Within r2SCAN meta-GGA, an O(N) center in zinc-blende BN (defect charge of +1) is found to have an average partial charge from Bader analysis of 4 boron atoms 1.6 Å away from the defect center of 2.23 e and an average partial charge from Bader analysis of 12 nitrogen atoms 2.5 Å away from the defect center of -2.20 e.
A B atom (bonded to 3 Cl, and to O of the surface) of intact adsorbed BCl3 on bare MgO(100) (coverage 0.71 per nm²) was studied in r²SCAN on r²SCAN+rVV10 geometries (remark: a bond of the surface opens), where its Bader atomic charge q(B) in the electronic ground state equals 2.12 e, its Bader charge of B with the core hole (hole charge included) equals 0.99 e and its extra electrons in the adsorbate's Bader volumes with the core hole relative to the ground state (overestimate of charge transfer) equals 0.49.
A B atom (in B2H6; bonded to 3 H, and to N and Ta of the surface) of reacted B2H6 (rearranged) on bare cubic TaN(100), distorted (coverage 0.65 per nm²) was studied in r²SCAN on r²SCAN+rVV10 geometries (remark: the thin slab distorts; the surface is metastable, as it has a lower form; other products may be lower), where its Bader atomic charge q(B) in the electronic ground state equals 1.89 e, its Bader charge of B with the core hole (hole charge included) equals 0.34 e and its extra electrons in the adsorbate's Bader volumes with the core hole relative to the ground state (overestimate of charge transfer) equals 1.00.
B on Al's site next to O on N's site in wurtzite AlN (space group P63mc) (charge +1, atom: B with 3 N at 1.53 Å, part of the defect) was studied in r2SCAN meta-GGA, where its ground-state q_Bader(B) equals 2.17 e.
Boron interstitial migration in cubic Ir (space group Fm-3m) (rate-limiting transition state for 3D diffusion, B adjacent to 4 Ir) was studied in r2SCAN meta-GGA, where its QTAIM atomic charge q(B) equals 1.05 e and its boron atomic volume V from Bader partitioning equals 3.9 Å^3.
A B atom (bonded to 3 Cl, and to O of the surface) of intact adsorbed BCl3 on Si(100)-(2×1), with one OH and one H on each dimer, and every OH on the same side of the row (coverage 0.85 per nm²) was studied in r²SCAN on r²SCAN+rVV10 geometries (remark: at best metastable, as a reacted form is lower), where its Bader atomic charge q(B) in the electronic ground state equals 2.13 e, its Bader charge of B with the core hole (hole charge included) equals 0.89 e and its extra electrons in the adsorbate's Bader volumes with the core hole relative to the ground state (overestimate of charge transfer) equals 0.39.